DFT results

## one N atom replacing one O atom in amorphous In-Ga-Zn oxide (In:Ga:Zn atomic ratio 1:2:1), at an O site with original bond lengths of 1.82 and 1.90 Å (Ga–O) and 2.20 Å (In–O)
DD-PBE0 results
remark: a learned potential made the glass; not checked against measurements, and a related check on crystals missed; a single hole may be bound too weakly; one site in one model
transition level ε(0/1+) measured down from the CBM: 1.45 eV
transition level ε(1-/0) measured down from the CBM: 1.49 eV
transition level ε(0/1+) measured from the VBM: 2.36 eV
transition level ε(1-/0) measured from the VBM: 2.33 eV

## an interstitial O2 molecule in amorphous In-Ga-Zn oxide (In:Ga:Zn = 1:1:2), at a site beside a void where it rests at charge 0 as a triplet O2 molecule, with O bonded to no metal, and O bonded to no metal
DFT-r2SCAN results
remark: a learned potential made the glass; not checked against measurements, and a related check on crystals missed; one site in one model
transition level ε(2-/0) measured down from the CBM: 0.17 eV
transition level ε(1-/0) measured down from the CBM: 0.34 eV
transition level ε(2-/1-) measured down from the CBM: -0.01 eV

## F_O defect in melt-quenched amorphous InGaZnO4 (quench rate: 270 K/ps), on the oxygen site formerly bound to gallium at 1.84 Å, zinc at 1.98 and 2.15 Å and indium at 2.20 Å
HISS results
remark: a learned potential made the glass; not checked against measurements; one site in one model
transition level ε(1-/1+) measured down from the CBM: -0.12 eV

## O at an interstitial site in amorphous In-Zn oxide (In:Zn = 1:5 at. ratio), at a site where it rests at charge 0 as a peroxide ion, with O bonded to In at 2.19 Å, Zn at 2.32 Å, and O bonded to Zn at 1.99 Å, Zn at 2.02 Å, In at 2.34 Å
HSE06 (relaxed in HSE06) results
remark: a learned potential made the glass; not checked against measurements, and a related check on crystals missed; one site in one model; includes a lasting rearrangement of the glass
transition level ε(1-/0) measured down from the CBM: 0.99 eV
transition level ε(2-/0) measured from the VBM: 1.03 eV
transition level ε(1-/0) measured from the VBM: 1.08 eV